DFT results

[DFT (PBEsol)] (110)-oriented tetragonal TaTiC2 surface in P4/mmm, film 4.4 angstroms in thickness: surface formation energy = 2.07 J/m^2